Calculated properties

Within rev-vdW-DF2//r2SCAN+rVV10, the etch step (*O)HfF3 + H2O(g) → *OH + HfF3(OH)(g) (H2O breaking the last Hf-O back bond; once the site has reacted with 2 HF; Hf in place of the reacting Si atom; the site also has a dative bond to *OH) on hydroxylated (101) face of α-cristobalite (SiO₂) bearing 4.9 Q³ silanols per nm² (computational cell spanning 1.63 nm² in the surface plane) (remark: not checked against measurements; the reference surface relaxed to a lower form) is found to have a pre-reaction adsorption energy (negative = favorable) of -0.78 eV, an E_rxn (non-interacting products minus non-interacting reactants) of 1.17 eV and an energy of reaction for the most favourable site examined, with reactants and products at infinite separation of 1.05 eV. The etch step (*Si)3Si(OCH3) + HF(g) → (*Si)2SiF(OCH3) + *SiH (HF breaking the Si-Si back bond) on hydrogen-terminated silicon (111) with one Si-H bond per top-layer atom (computational cell spanning 1.15 nm² in the surface plane) was studied in HSE06-D3(BJ)//r2SCAN+rVV10 with a CCSD(T) cluster correction (remark: not checked against measurements), where its pre-reaction adsorption energy (negative = favorable) equals -0.37 eV and its energy change on forming the product from the separated reactants equals -0.45 eV. Within RPBE//r2SCAN+rVV10, the reaction N-H* + GeMe4 → N-GeMe3* + CH4 (first ligand exchange) on (0001) face of β-Si₃N₄ bearing 6.0 NH₂ and 6.0 NH per 100 Å² (calculated in a cell of 1.50 square nanometers) (remark: not checked against measurements) is found to have an adsorption energy prior to reaction (negative values indicate binding) of 0.27 eV, an E_rxn (non-interacting reactants to non-interacting products) of 0.08 eV, an energy of reaction with all products still adsorbed, relative to the isolated reactants of 0.21 eV and an energy of desorption of the volatile reaction product of -0.13 eV. The reaction TiCl4 → TiCl3* + Cl* (dissociative adsorption) on clean monoclinic HfO₂(1̄11) (calculated in a cell of 1.31 square nanometers) was studied in RPBE//r2SCAN+rVV10 (remark: not checked against measurements), where its adsorption energy prior to reaction (negative values indicate binding) equals -0.95 eV, its E(product) − E(separated reactants) equals -0.62 eV and its reaction energy from the separated reactants to the product, at the best site found equals -0.85 eV. The reaction B2H6 → H* + B2H5* (dissociative adsorption) on bare Co(0001) (0.84 nm² cell) was studied in rev-vdW-DF2//r2SCAN+rVV10 (remark: not checked against measurements), where its adsorption energy prior to reaction, negative for binding equals -0.87 eV and its E(product) − E(separated reactants) equals -1.38 eV. The reaction NH3(g) → NH2* + H* (dissociative adsorption; NH2 goes to the Ge adatom and H to the Ge rest atom) at an adatom and the nearest rest atom (bare Ge and bare Ge) on clean adatom-covered Ge(111)-(2×2) surface (cell cross-section 1.66 nm² parallel to the surface) was studied in rev-vdW-DF2//r2SCAN+rVV10 (remark: not checked against measurements), where its adsorption energy prior to reaction, negative for binding equals -0.38 eV and its E(product) − E(separated reactants) equals -0.17 eV. Within r2SCAN+rVV10, the reaction O-Zr(NMe2)3* + H2O → O-Zr(NMe2)2(OH)* + HNMe2 (co-reactant's ligand exchange; following O-H* + Zr(NMe2)4 → O-Zr(NMe2)3* + HNMe2; the grafted Zr is bonded to one O and two OH of the surface) on hydroxylated hexagonal La2O3(0001), with 10.0 OH per nm² (1.20 nm² cell) (remark: not checked against measurements) is found to have an adsorption energy prior to reaction, negative for binding of -0.93 eV, a reaction energy with both reactants and products at infinite separation of -0.66 eV, an E(adsorbed products) − E(separated reactants), before desorption of -0.88 eV and a desorption energy of the volatile product of 0.22 eV. The reaction H2O(g) → OH* + H* (dissociative adsorption) at two neighbouring top atoms (bare C and bare C) on otherwise H-covered 4H-SiC(0001̄) (cell cross-section 0.98 nm² parallel to the surface) was studied in rev-vdW-DF2//r2SCAN+rVV10 (remark: not checked against measurements), where its adsorption energy prior to reaction, negative for binding equals -0.32 eV and its E(product) − E(separated reactants) equals -2.88 eV.